{"formula": "Cr3W13", "sg": "Amm2, no. 38", "case": "Ti_W (site 2 of 7), 1 of 26 replaced", "xc": "PBEsol", "substitution energy [eV]": -0.7}
{"formula": "SnO2", "sg": "Pnma", "case": "neutral H interstitial, 48-atom cell", "xc": "HSE06", "calculated widest band gap in the vicinity of the Fermi level [eV]": 2.834, "calculated energy gap between occupied and unoccupied states [eV]": 0.000, "expt.": "undoped SnO2 (tetragonal): band gap = 3.6 eV (bulk value)"}